Simulation summary

GGA-PBEsol gives the (100) surface plane of ordered Hf0.8Zr0.2N (space group I4/m) a specific surface energy of 2.20 J/m².